Simulation summary

At the DFT-r2SCAN level, CuGa₂AsS₂ [I4̄m2] shows an energy separation between the two highest valence bands of 0.00 eV.